delafossite CuFeO2 (space group R-3m) by r2SCAN+U → E_f -1.27 eV atom⁻¹ [lab value: formation enthalpy -122.5 kcal/mol, or -1.328 eV/atom (298 K)]
Bi2Ca3O (space group Pbam, no. 55) by r2SCAN meta-GGA → net spin moment 0.00 μ_B/atom
La3InO6 (space group Cmc21) by r2SCANh → net spin moment 0.00 μ_B/atom
delta-AuSn (space group P63/mmc), (11-22) surface by RPBE → surface energy per unit area 0.42 J/m2
Ba24CaO36Sr11 (space group Pmm2, no. 25), (110) slab by r2SCAN meta-GGA → surface energy per unit area 0.44 J/m2
B-tantalum pentoxide by r2SCAN meta-GGA → shear modulus μ 78 GPa, elastic modulus (E) 197 GPa [lab value: Ta2O5 (amorphous): Young's modulus 140 GPa (500 nm thick deposited film, nanoindentation); Ta2O5 (phase not stated): shear modulus 58 GPa (effective C44 of textured sputtered film, surface acoustic waves)]
NpPt2Zn4 (space group P42/mnm, no. 136) by r2SCAN meta-GGA → bulk modulus B 119 GPa
Sc6Mg2C (space group Fm-3m) by r2SCAN+rVV10 → cell volume per atom 21.8 A^3/atom
BaK3Pt8 (space group R3m, no. 160) by r2SCAN meta-GGA → crystal density 12.64 g/cm3, formation energy with respect to competing phases 14 meV atom⁻¹, cohesive energy 4.63 eV atom⁻¹, DOS at EF 0.32 per eV per atom
F2NaNbO2 (space group P21/c, no. 14) by r2SCAN+rVV10, averaged at 300 K → average effective mass of holes 6.39 m_e
zircon-type YAsO4 (space group I41/amd) by r2SCAN+rVV10 → E_f -2.66 eV atom⁻¹
BiLa3O7 (space group Cmcm, no. 63) by HSE06 hybrid DFT → net spin moment 0.00 μ_B/atom
Mg4Hg11CrS16 (space group I-42m) by r2SCAN+rVV10 → E_f -0.57 eV atom⁻¹
Gd2Si2O7 (space group Pnma), neutral Si vacancy by r2SCAN meta-GGA → M_tot(with vacancy) − M_tot(pristine) 0.00 μ_B
GaKTe2 (space group I-42d, no. 122) by HSE06 hybrid DFT → calculated smallest direct band-gap energy Eg,dir 2.20 eV, bandgap calculated with spin–orbit coupling (SOC) 2.04 eV, crystal density 4.08 g/cm3, formation energy with respect to competing phases 35 meV atom⁻¹
tricobalt nitride (Co3N) (space group P6322, no. 182), isolated Ge impurity by r2SCAN meta-GGA → Ge solution energy E_sol 1.52 eV, Ge solution enthalpy at saturation 1.90 eV, ΔV_rel(Ge) 3.1 Å^3
CoLuSn (space group Pnma, no. 62), (101) slab by r2SCAN meta-GGA (remark: on (101), with the saddle 0.51 eV below the gas) → activation barrier Ea for dissociative adsorption of NH3(g) calculated with the r2SCAN functional 0.00 eV
CoLa3O7 (space group Cmcm, no. 63) by r2SCAN meta-GGA → maximum on-site magnetic moment 1.37 μ_B, volume magnetization μ0M 0.15 T, lowest energy among non-FM spin configurations, referenced to FM 2 meV per magnetic atom
PtRh3 (space group I4/mmm, no. 139), (110) slab by r2SCAN meta-GGA → surface energy per unit area 2.49 J/m2
BCePt4 (space group P6/mmm, no. 191), (10-13) slab by r2SCAN meta-GGA → surface energy per unit area 1.64 J/m2
Hf2CuN (space group P63/mmc) by r2SCAN meta-GGA → shear modulus μ 69 GPa, elastic modulus (E) 182 GPa
Hf4Ru5Ta (space group P4/mmm, no. 123) by r2SCAN meta-GGA → E_f -0.76 eV atom⁻¹
CuTe2Y (space group P3m1, no. 156), (11-20) slab by r2SCAN meta-GGA → surface energy per unit area 0.53 J/m2
Au2Ga2HfZr (space group P-6m2, no. 187) by r2SCAN+rVV10 → elongation of the equilibrium morphology 1, ECS flatness 1.11, percentage area of the main crystallographic form in the equilibrium habit 38 %, Wulff-averaged surface energy 2.02 J/m2, E_f of a 5 nm nanoparticle -0.365 eV atom⁻¹, Wulff shape sphericity Ψ 0.97
Ba3Ir2LaO9 (space group P63/mmc, no. 194) by r2SCAN meta-GGA → cell volume per atom 15.4 A^3/atom
O9Pb3Ti2Zr (space group Pmm2, no. 25), Al atom occupying a Ti lattice site by the study of a defect (r2SCAN, along one configuration coordinate) → FWHM of the defect emission band at room temperature 0.48 eV, defect Huang-Rhys factor S 15.5
Ni7Pt3 (space group Pmm2, no. 25) by r2SCAN meta-GGA → maximum on-site magnetic moment 0.93 μ_B, volume magnetization μ0M 0.63 T, abs((N_↑ − N_↓)/(N_↑ + N_↓)) at EF 66 %, lowest energy among non-FM spin configurations, referenced to FM 5 meV per magnetic atom
Ca2Pt2Zn (space group Immm, no. 71) by r2SCAN meta-GGA → net spin moment 0.00 μ_B/atom
lutetium oxysulfide (Lu2O2S) (space group P-3m1, no. 164), (01-11) slab by HSE06, as a correction to r2SCAN+rVV10 → IP_HSE06 6.11 eV, HSE06 electron affinity 1.91 eV
LaWN3 (space group R3c) by HSE06, of the electrons alone, at long wavelengths → refractive index 3.186, birefringence Δn 0.402
Se8TaV3 (space group P-6m2, no. 187) by r2SCAN+rVV10 (remark: the magnetic order is undecided) → maximum on-site magnetic moment 1.08 μ_B, volume magnetization μ0M 0.08 T, abs((N_↑ − N_↓)/(N_↑ + N_↓)) at EF 15 %, lowest energy among non-FM spin configurations, referenced to FM -1 meV per magnetic atom
kyawthuite (bismuth antimonate) by r2SCAN meta-GGA → lowest antisite pair formation energy 2.65 eV